r2SCAN meta-GGA predicts that orthorhombic W3VC4 (Pmm2, orthorhombic) has a density of 13.32 g/cm³, a mean distance to the nearest neighbour of 2.171 Å, a lattice constant a of 2.895 Å, a lattice constant b of 5.591 Å, a lattice constant c of 5.012 Å and a mean distance from the V site to its 6 nearest neighbours of 2.167 Å.
r2SCAN meta-GGA gives rhombohedral ScTlS2 (R-3m, rhombohedral) a density of 5.580 g/cm³, a mean distance to the nearest neighbour of 2.754 Å, a lattice constant a of 3.798 Å, a lattice constant c of 22.40 Å and a mean distance from the Sc site to its 6 nearest neighbours of 2.608 Å.
r2SCAN meta-GGA predicts that hexagonal Pd2Co3In3 (P-62m, hexagonal) has a density of 9.132 g/cm³, a mean distance to the nearest neighbour of 2.552 Å, a lattice constant a of 6.339 Å, a lattice constant c of 3.836 Å and a mean distance from the Co site to its 12 nearest neighbours of 2.931 Å.
DFT (PBEsol) predicts that tetragonal Fe2RuZn3 (P4/mmm, tetragonal) has a density of 9.064 g/cm³, a mean distance to the nearest neighbour of 2.529 Å, a lattice constant a of 3.040 Å, a lattice constant c of 8.107 Å and a mean distance from the Zn site to its first shell of neighbours of 2.671 Å.
r2SCAN meta-GGA predicts that trigonal B3GaAs4 (P3m1, trigonal) has a density of 5.299 g/cm³, a mean distance to the nearest neighbour of 2.121 Å, a lattice constant a of 3.509 Å, a lattice constant c of 11.81 Å and a mean distance from the As site to its first shell of neighbours of 2.124 Å.
r2SCAN meta-GGA predicts that monoclinic CuCdInS3 (Cm, monoclinic) has a density of 4.745 g/cm³, a mean distance to the nearest neighbour of 2.373 Å, a lattice constant a of 13.28 Å, a lattice constant b of 3.999 Å, a lattice constant c of 5.631 Å and a β of the conventional cell of 115.1 °.
HSE06 hybrid DFT gives trigonal BaTiTa2O8 (P-3m1, trigonal) a density of 5.489 g/cm³, a mean distance to the nearest neighbour of 1.922 Å, a lattice constant a of 5.767 Å, a lattice constant c of 7.091 Å and a mean distance from the Ta site to its 4 nearest neighbours of 1.842 Å.
Experimentally, AuI (P42/ncm) has a density of 8.25 g/cm³ (293 K, pycnometry). HSE06+D3 gives trigonal AuI (P-3m1, trigonal) a density of 8.691 g/cm³, a mean distance to the nearest neighbour of 2.845 Å, a lattice constant a of 4.361 Å, a lattice constant c of 7.513 Å and a mean distance from the Au site to its 7 nearest neighbours of 2.885 Å.
r2SCAN meta-GGA gives rhombohedral Ga4Al3Sb4As3 (R3m, rhombohedral) a density of 4.833 g/cm³, a mean distance to the nearest neighbour of 2.541 Å, a lattice constant a of 4.207 Å, a lattice constant c of 72.08 Å and a mean distance from the Sb site to its 4 nearest neighbours of 2.619 Å.
DFT (PBEsol) predicts that Sc2AuCuGe2 (P3m1) has a density of 8.023 g/cm³, a mean distance to the nearest neighbour of 2.601 Å, a lattice constant a of 4.223 Å, a lattice constant c of 6.642 Å and a mean distance from the Sc site to its 14 nearest neighbours of 3.014 Å.
r2SCAN meta-GGA gives tetragonal HfCoCuSi2 (I-4m2, tetragonal) a density of 8.769 g/cm³, a mean distance to the nearest neighbour of 2.393 Å, a lattice constant a of 3.683 Å, a lattice constant c of 9.973 Å and a mean distance from the Co site to its 8 nearest neighbours of 2.442 Å.
r²SCAN+D3(BJ) gives triclinic HfZr2Se3S3 (P1, triclinic) a density of 5.303 g/cm³, a mean distance to the nearest neighbour of 2.586 Å, a lattice constant a of 6.064 Å, a lattice constant b of 6.432 Å, a lattice constant c of 6.433 Å and a mean distance from Se to its 3 nearest neighbours of 2.682 Å.
r2SCAN meta-GGA predicts that monoclinic LaAuAl (C2/m, monoclinic) has a density of 7.917 g/cm³, a mean distance to the nearest neighbour of 2.753 Å, a lattice constant a of 10.77 Å, a lattice constant b of 4.630 Å, a lattice constant c of 6.178 Å and a β of the conventional cell of 98.94 °.
r2SCAN meta-GGA gives orthorhombic BaTiMnBi2O (Pmmm, orthorhombic) (remark: doubtful) a density of 7.679 g/cm³, a mean distance to the nearest neighbour of 2.588 Å, a lattice constant a of 3.953 Å, a lattice constant c of 8.267 Å and a mean distance from the Bi site to its 4 nearest neighbours of 2.948 Å.
r2SCAN meta-GGA gives Cs2SrMg2S4 (C2/m) a density of 3.275 g/cm³, a mean distance to the nearest neighbour of 2.741 Å, a lattice constant a of 16.32 Å, a lattice constant b of 4.252 Å, a lattice constant c of 8.203 Å and a β of the conventional cell of 109.1 °.
r2SCAN meta-GGA predicts that trigonal Sn5PbTe6 (P-31m, trigonal) has a density of 6.495 g/cm³, a mean distance to the nearest neighbour of 3.212 Å, a lattice constant a of 7.667 Å, a lattice constant c of 7.866 Å, a mean distance from Pb to its 6 nearest neighbours of 3.267 Å and a mean distance from Sn to its 6 nearest neighbours of 3.217 Å.